{"formula": "monolayer SnS on CuZn(110)", "xc": "r2SCAN+rVV10 with HSE06 band edges", "remark": "this method failed a lab check: a barrier's change between two contacts, against spectra", "φBn [eV]": 0.986, "φBp [eV]": 1.151}
{"formula": "β-Ga2O3(100) covered by Zr", "xc": "r2SCAN with HSE06 band edges", "remark": "this method failed its lab check", "φBn [eV]": 0.15, "φBp [eV]": 4.03}
{"formula": "Ag3Sn on 4H-SiC(0001)", "xc": "r2SCAN with HSE06 band edges", "remark": "this method failed its lab check", "φBn [eV]": 1.35, "φBp [eV]": 1.79}
{"formula": "N-terminated diamond(001) covered by Rh", "xc": "r2SCAN with HSE06 band edges", "remark": "this method failed its lab check", "φBn [eV]": 2.93, "φBp [eV]": 2.36}